{"compound": "hydroxylated wurtzite ZnO(10-10), with 3.0 terminal OH, 3.0 bridging OH and 3.0 H2O per nm²", "system": "reaction O-H* + Zr(NMe2)4 → O-Zr(NMe2)3* + HNMe2 (first ligand exchange), 1.34 nm² cell", "method": "RPBE//r²SCAN+rVV10", "remark": "r2SCAN+rVV10 missed its lab check on barriers; a barrierless path may exist; a higher saddle may lie on the way; a lower path may exist; the saddle covers only a later part of the step", "activation energy from the start of the reaction path [eV]": 0.32, "apparent barrier referenced to separated reactants [eV]": 0.81, "overall energy barrier including desorption (largest rise from any state to a later one) [eV]": 0.81}
{"compound": "SOCl2 on θ = 0.25 ML O (fcc hollows, 2×2) on Ir(111)", "system": "coverage 0.98 per nm², reacted: split into SOCl (on Ir and O) and Cl (on Ir), 1 S-Cl bond opened", "method": "rev-vdW-DF2", "remark": "not checked against measurements; other products may be lower", "reactive adsorption energy E_ads vs. gas-phase adsorbate (more negative = stronger binding) [eV]": -2.61}
{"compound": "amorphous In-Ga-Zn-O (In:Ga:Zn = 2:1:2)", "system": "O atom (bonded to 3 In and 1 Zn; 3.92 Å from the defect) at an O vacancy (charge 0; the missing O was bonded to 2 Ga and 1 Zn; nearest metals Ga at 1.3 Å, Zn at 1.9 Å, Ga at 2.7 Å, Zn at 2.8 Å and In at 3.4 Å)", "method": "HSE06 on r²SCAN geometries", "remark": "such values missed their lab check; a learned potential made the glass; includes a lasting rearrangement of the glass", "nuclear quadrupole coupling constant C_Q of ¹⁷O [MHz]": -2.16}
{"compound": "amorphous InGaZnO4", "system": "O atom (neighbours Ga at 1.89 Å (which has 4 O), Zn at 1.93 Å (4 O), In at 2.02 Å (4 O); 3.0 Å from the defect) at an O vacancy with one H 4.1 Å away (charge 0; as H on metal; the missing O was bonded to 2 In, 1 Ga and 1 Zn; the metals nearest to the vacant site are In at 1.9 Å, In at 2.1 Å, Zn at 2.2 Å, Ga at 3.3 Å and Ga at 3.4 Å)", "method": "HSE06 on r²SCAN geometries", "remark": "a learned potential made the glass; it may ionize in a larger cell; this form is never the stable one in HSE06", "integrated s spin density within the atom's PAW sphere [electrons]": 0.005, "p-electron spin moment of the atom within its PAW sphere [electrons]": 0.051}
{"compound": "reaction Al(CH3)3* → Al(CH3)2* + CH3* on Al-terminated γ-TiAl(110) precovered with 3.7 CH3CH(CH3)O per nm²", "system": "A = 1.37 nm²", "method": "RPBE//rev-vdW-DF2", "remark": "the layer rearranges into a higher form than its reference, and a lower one may exist; the search may have missed a lower arrangement of the layer; the barrier may be far too high, as the top wasn't joined to the reactant; no saddle, as the path falls straight to the products", "E_max(proposed path) − E(separately adsorbed products) [eV]": 1.48, "apparent activation energy along the proposed path, relative to the reactant in the gas phase [eV]": 1.95}
{"compound": "amorphous In-Ga-Zn-O (In:Ga:Zn = 1:1:4)", "system": "O atom (bonded to 1 In, 1 Ga and 2 Zn; 3.79 Å from the defect) at an O vacancy holding two H (charge +2; as one H on metal and a hydroxyl; the missing O was bonded to 2 In and 2 Zn; nearest metals In at 1.9 Å, Zn at 2.1 Å, Zn at 2.2 Å, Ga at 3.1 Å and In at 3.2 Å)", "method": "HSE06 on r²SCAN geometries", "remark": "such values missed their lab check; a learned potential made the glass", "nuclear quadrupole coupling constant C_Q of ¹⁷O [MHz]": 3.26}
{"compound": "ferroelectric orthorhombic hafnium oxide", "system": "Ti substituting for Hf, charge +1, spin 1/2, about C1 symmetry, nucleus: Hf with 7 O at 2.09 to 2.23 Å, 2.13 Å from the atom with the most spin", "method": "PBEsol on HSE06 geometries", "remark": "hardly checked against measurements for such a metal; a lower, rearranged state exists; the electron may be partly the host's own; the isotropic part lacks core polarization", "A_iso(¹⁷⁷Hf) [MHz]": -13.3, "¹⁷⁷Hf anisotropic hyperfine parameter b (A∥ = a + 2b) [MHz]": -0.34}
{"compound": "amorphous gallium zinc oxide with an atomic Ga:Zn ratio of 2:1", "system": "O atom (bonded to 3 Ga at 1.82 to 1.91 Å), defect-free, melt-quenched sample 7", "method": "r²SCAN with semicore states", "remark": "such values missed their lab check; a learned potential made the glass", "nuclear quadrupole coupling constant C_Q of ¹⁷O [MHz]": 6.08}
{"compound": "fluorinated α-Al2O3 (0001) surface with an F coverage of 15.3 nm⁻²", "system": "ligand transfer F* + SnCl4 → Cl* + SnFCl3, which hands Cl to a top Al atom (originally bonded to 3 O and 3 F), cell area 1.37 nm²", "method": "ωB97M-V//r²SCAN+rVV10", "remark": "r2SCAN+rVV10 missed its lab check on barriers; a lower path may exist; a surface atom is also pulled from its site; the product has a lower form", "overall barrier including desorption (largest rise from any state to a later one) [eV]": 3.49}
{"compound": "wet-etch reaction in which aqueous F⁻ breaks the Si-Si bond of silicon modeled as a Si(SiH3)(OH)2-SiH3 cluster", "system": "associative pathway, 4 additional explicit waters, etchant concentration 1 mol/L", "method": "ωB97M-V/C-PCM//B3LYP-D4", "remark": "this method missed its lab check; in ωB97M-V/SMD it lies below a neighboring minimum, so is no barrier from that side", "Gibbs free energy of TS3 (H transfer) relative to the separated reactants at 25 °C [kJ/mol]": 12.8}
{"compound": "the reaction SiH3CH3* → SiH2CH3* + H* on Si-terminated Mo3Si(110) precovered with 8.9 Si per nm²", "system": "1.35 nm² cell", "method": "optB88-vdW//rev-vdW-DF2", "remark": "the same calculation in rev-vdW-DF2 missed its lab check on clean surfaces' barriers; the barrier may be too low, as DFT didn't follow the whole path", "Ea from the adsorbed reactant [eV]": 0.52, "reverse barrier referenced to the products adsorbed separately [eV]": 1.33, "saddle-point energy with respect to the gaseous reactant [eV]": 0.05}
{"compound": "the aqueous cleavage of the Si-O bond of Si(OSiH3)F2-OSiH3 (a cluster model of SiO2) by acid hydrolysis with H3O⁺", "system": "no further explicit waters, etchant at 1 mol/L, associative path", "method": "LC-ωPBE-D3(BJ)/SMD//B3LYP-D4", "remark": "this method missed its lab check; a structure keeps a stray imaginary mode; with so few waters the separated reactants lie too high, so the etchant seems too reactive", "Gibbs free energy of the reactant complex relative to the separated reactants at 25 °C [kJ/mol]": 30.9}
{"compound": "α-quartz silica", "space_group": "No. 154", "system": "complex formed by Sn substituting for Si and interstitial Na, charge 0, spin 1/2, about C1 symmetry, nucleus: O with 1 Si at 1.59 Å, 1 Sn at 2.03 Å and 1 Na at 2.34 Å, 2.03 Å from the atom with the most spin", "method": "PBEsol on HSE06 geometries", "¹⁷O isotropic hyperfine coupling constant [MHz]": -15.5, "axial component of the ¹⁷O hyperfine tensor, (A∥ − A_iso)/2 [MHz]": -3.95, "oxygen-17 quadrupole coupling constant (QCC) [MHz]": -4.39, "Voronoi spin population of the atom [electrons]": 0.025}
{"compound": "4H-silicon carbide", "system": "Cr substituting for C, 4H polytype, quasi-cubic C site, neutral charge state with 2 unpaired electrons, Cr relaxed off-site into an interstitial–vacancy-like pair, defect concentration 1 × 10²⁰ cm⁻³", "method": "HSE06 (partly with r²SCAN force constants) + T-matrix and Boltzmann transport", "remark": "the same calculation in r2SCAN missed its lab check; leaves out scattering by the defect's spin or reorientation; from a small supercell, whose images affect the defect strongly", "κL (⊥ c, 300 K) [W m-1 K-1]": 169, "c-axis lattice thermal conductivity κL at 300 K [W m-1 K-1]": 151}
{"compound": "Ca_Ga near the interface of the Si3N4-capped polar faces of GaN", "system": "3.0 Å from the Si3N4/Ga-face GaN(0001) interface (interface 1), on the GaN side", "method": "TASK", "remark": "one site in one model; the same calculation in HSE06 missed its lab check", "0/-1 CTL relative to the GaN VBM [eV]": 0.33}
{"compound": "an NbOI2-type monolayer of TiOBr2", "system": "in a form with no polar shift, on the polar form's lattice", "method": "LDA", "remark": "not checked against measurements", "energy referenced to the polar configuration [meV per 8-atom cell]": 63.90}
{"compound": "O vacancy near the amorphous Y2O3/amorphous SiO2 interface", "system": "interface 1, depth 4.3 Å into a-Y2O3, 3 yttrium neighbors", "method": "r2SCAN", "remark": "one site in one model; a lower structure may be missing; the same calculation in HSE06 missed its lab check", "thermodynamic charge-state transition energy (+2/+1) measured from the valence band top of amorphous Y2O3 [eV]": 2.98}
{"compound": "surface reaction SiHCl3* → SiCl3* + H* on the (110) face of CsCl-type RuSi with mixed Ru–Si termination and 6.2 preadsorbed CO per nm²", "system": "A = 0.97 nm²", "method": "rev-vdW-DF2", "remark": "this method missed its lab check on clean surfaces' barriers; the clean surface's value is doubtful; DFT didn't follow the whole path", "coverage-induced shift of the transition-state energy from its clean-surface value, both relative to the gas phase [eV]": 0.17}
{"compound": "tungsten diffusion along the CSL heterointerface of Ru(0001) and Ti-terminated TiN(111)", "system": "periodic interface cell with 16:13 surface cells, 13.9° between the lattices, TiN strain 0.3% × 0.3%", "method": "r2SCAN", "remark": "this method missed its lab check; an idealized interface", "Arrhenius activation energy for diffusion along [2-1-10], including any point-defect formation term [eV]": 4.36, "Arrhenius activation energy for diffusion along [01-10], including any point-defect formation term [eV]": 4.36, "activation energy in the easiest direction minus the bulk value [eV]": -0.91, "difference between grain-boundary and bulk activation energies plus segregation energy (lowest-barrier direction) [eV]": -1.02}
{"compound": "bare TiC(100)", "system": "ordered monolayer of the phosphonic acid C8H19O3P (R-PO(OH)2 → RPO3H* + ½ H2, R = octyl), 4.29 molecules per nm², 2 per cell", "method": "rev-vdW-DF2", "number of gauche defects in the tails [per cell]": 0, "avg. no. of bonds to substrate [per molecule]": 2, "average O–Ti bond length (molecule–surface) [Å]": 2.06}
{"compound": "substitutional Zr at a top-layer Si site of the Si-terminated tetragonal WSi2(112) surface", "method": "rev-vdW-DF2", "Zr height above the topmost atoms of the clean surface [Å]": 0.32, "shift of Zr from its lattice site [Å]": 0.33, "d_min(Zr–W) [Å]": 2.69, "d_min(Zr–Si) [Å]": 2.75, "Zr Bader charge [e]": 1.19, "maximum displacement of the host atoms [Å]": 0.18}
{"compound": "AbC BaC-stacked ZrSSe on PtSe2, with ZrSSe ordered Se-Zr-S from the bottom", "system": "registry given bottom first, anions in caps, strained to a shared lattice constant a", "method": "LDA", "remark": "not checked against measurements", "absolute VBM position (referenced to the vacuum above) [eV]": -5.647, "conduction band edge with respect to the vacuum level above the slab [eV]": -5.407}
{"compound": "a-Ir36Ta54N10", "system": "generated by the melt-quench method, ionic motion neglected", "method": "LDA + Kubo-Greenwood on PBEsol geometries", "remark": "the same calculation in r2SCAN missed its lab check on glasses; not fully relaxed; a learned potential made the glass", "residual dc resistivity [micro-ohm cm]": 174}
{"compound": "the aqueous cleavage of the Si-Si bond of SiH(SiH3)(OH)-SiH3 (a cluster model of silicon) by NH2O⁻", "system": "3 further explicit waters, etchant at 1 mol/L, associative path", "method": "PBE0-D3(BJ)/SMD//B3LYP-D4", "remark": "this method missed its lab check", "Gibbs free energy of the reactant complex relative to the separated reactants at 25 °C [kJ/mol]": -19.0, "first transition-state free energy with respect to infinitely separated reactants (silicon–oxygen bond formation and hydrogen transfer, 25 °C) [kJ/mol]": 14.9, "Gibbs energy change from the separated reactants to the first intermediate (adduct) at 25 °C [kJ/mol]": -5.8, "ΔG‡ of TS2 (Si–Si scission, 25 °C) measured from the separated reactants [kJ/mol]": 23.0, "Gibbs free energy change at 25 °C from the separated reactants to the second intermediate, with the bond broken and a new group bonded to the central atom [kJ/mol]": 3.6, "Gibbs free energy of TS3 (H transfer) relative to the separated reactants at 25 °C [kJ/mol]": 2.2}